* ScAlO3 perovskite in Pnma, Mn substituting for Sc, 1 in 8: DFT (r2SCAN) lattice parameter a 5.199 Å, unit-cell parameter b 7.249 Å, cell length c 4.907 Å, average distance from the impurity site to the 8 nearest atoms 2.246 Å, ΔV/V (per-atom volumes) -0.371 %